Calculated properties

1. CaBaSi (space group Pnma): PET-OMAD-S (machine-learned potential) polycrystalline shear modulus in the Voigt-Reuss-Hill approximation 18.80 GPa, VRH-averaged elastic modulus E 47.00 GPa, ν_VRH 0.250, longitudinal sound velocity vl (polycrystalline) 3.960 km/s, vt (polycrystal) 2.286 km/s, elastic-constant Debye temperature TD 239.0 K